## Nb4Au3 [P6/mmm]
r2SCAN meta-GGA results
C$_{33}$: 335.6 GPa
C$_{44}$: 77.90 GPa
polycrystalline Poisson's ratio ν (Hill average): 0.339
speed of sound (longitudinal, polycrystalline): 4.712 km s⁻¹
polycrystalline shear wave velocity: 2.328 km s⁻¹
Debye temperature from elastic constants: 297.8 K

## GeTi2C2Sn [I-4m2]
PET-OMat-S (machine-learned potential) results
formation energy: 0.3 eV atom⁻¹

## C8H6S2 [P21/c], +1.2% shear strain between [001] and [010]
CAM-B3LYP results
calculated E$_{gap}$: 6.2 eV

## Nb [Fd-3m]
HISS results
electronic density of states near the Fermi level (within about 0.2 eV): 0.737 states/eV per atom
Voigt–Reuss–Hill shear modulus: 47.54 GPa
E$_{VRH}$: 131.9 GPa
E − E$_{bcc}$: 96.93 meV/atom
polycrystalline Poisson's ratio ν (Hill average): 0.387
speed of sound (longitudinal, polycrystalline): 5.561 km s⁻¹
observed: Nb (Im-3m): Young's modulus = 103 GPa (wire), longitudinal speed of sound = 5068 m/s, or 5.068 km/s (293 K); Nb (bcc, Im-3m): shear modulus = 37.5 GPa (polycrystal, 298 K, commercial purity), Poisson's ratio = 0.399

## MnFe$_{2}$Pd$_{2}$Ni$_{7}$ [Pmm2], -1.5% biaxial strain in the (001) plane
DFT (PBEsol) results
net magnetization: 1.2 μB per atom

## Mg$_{5}$CoNi$_{2}$O$_{8}$ [P4/mmm]
r2SCAN+rVV10 results
remark: not the ground state
largest local magnetic moment (spin contribution): 2.632 μB

## CoNi$_{2}$Ge [P4/mmm]
DFT (PBEsol) results
electronic density of states near the Fermi level (within about 0.2 eV): 0.933 states/eV per atom
mean Fermi velocity ⟨v$_{F}$⟩: 1.634 10⁵ m/s
spin polarization near E$_{F}$: -46.62 %
Voigt–Reuss–Hill shear modulus: 105.0 GPa
E$_{VRH}$: 271.9 GPa
C$_{11}$: 315.1 GPa

## In$_{2}$Ga$_{3}$As$_{2}$Sb$_{3}$ [R3m], +1.6% biaxial strain in the (0001) plane, other dimensions held
GAM results
E$_{strained}$ − E$_{unstrained}$: 4.104 meV/atom
average of the two in-plane principal stresses (tension taken as positive): 1.392 GPa